Computed values

orthorhombic MgZnGa<sub>2</sub>Al<sub>2</sub>O<sub>8</sub> in Imm2 was studied in PBEsol, where its calculated bandgap equals 3.49 eV.